Computed values

crystal  symmetry  system  functional  remark  result
5-layer stack of WSe2 in AbA CaC BcB CaC AcA stacking  -  sites labeled bottom to top, uppercase for anions and lowercase for cations  optB86b-vdW  not checked against measurements  separation of the closest atomic planes of layers 1 and 2 (numbered bottom to top) 3.198 angstrom; separation of the closest atomic planes of layers 2 and 3 (numbered bottom to top) 3.199 angstrom; separation of the closest atomic planes of layers 3 and 4 (numbered bottom to top) 3.199 angstrom; separation of the closest atomic planes of layers 4 and 5 (numbered bottom to top) 3.187 angstrom
m-HfO2  -  Zr_Hf center, overall spin moment 0 μB when the defect charge is 0, 1 μB when it is -1  HISS  from an extrapolated curve; such values missed their lab check  relaxation energy in charge state -1, from the equilibrium geometry of charge state 0 0.78 eV; S (q = -1, from the q = 0 geometry) 15
gas-phase electron–OsF5 collision process yielding the OsF4⁺ fragment ion, a neutral F atom and 2 free electrons  -  -  ωB97M-V//ωB97X-D3(BJ)  not checked against measurements; a ground state's spin is unsure  thermodynamic energy threshold E_thr at 0 K 14.44 eV
pristine Ir(111)  -  ordered monolayer of the thiol C8H18S (R-SH → RS* + ½ H2, R = octyl), grafting density 4.49 molecules/nm², 2 per simulation cell  optB88-vdW on rev-vdW-DF2 geometries  not checked against measurements; a thicker slab probably binds a little more strongly  grafting energy per molecule from the vapour onto the ungrafted surface (favourable when negative) -2.52 eV
β-Si3N4  P63/m  Os on Si's site, net spin 1 μB at charge -1 and 0 μB at charge -2, in a metastable form at charge -1  r2SCAN  one charge is never the lowest (negative U); the spin is unsure; such barriers missed their lab check, and real ones can be far lower  activation barrier for capture of a hole at charge -2, Marcus model 0.22 eV
amorphous InGaZnO4  -  O atom (bonded to 1 Ga and 3 Zn; 3.52 Å from the defect) at interstitial H (charge -1; as H on metal; nearest metals Zn at 1.7 Å, In at 1.9 Å, Zn at 2.4 Å, In at 3.1 Å and Ga at 3.5 Å)  r2SCAN  such values missed their lab check; a learned potential made the glass; usually not the lowest form at this charge  NQCC C_Q for ¹⁷O 2.06 MHz; electric-field-gradient (EFG) asymmetry η 0.71
Al3Ti  I4/mmm  (211) surface, outer planes as cut: Al/Ti/Al/Al at depths of 0.0/0.4/0.8/1.3 Å, axes: 3.8 × 3.8 × 8.6 Å  RPBE//rev-vdW-DF2  not checked against measurements  work function φ 3.8 eV
reaction GeH2(NH3)(g) → GeH2(g) + NH3(g)  -  -  PBE0-D3(BJ)//ωB97X-D3(BJ)  not checked against measurements  dissociation energy at 0 K 0.98 eV